Simulation summary

Compound  Space group  System  Method  Result
Cs2SnBr2I4  No. 44  (110)-oriented surface, 20.6 Å thick film  PBE  surface energy σ 0.04 J m-2
TiSnTeSSe2  -  ultrathin sheet  r2SCAN  electron affinity (EA) 5.59 eV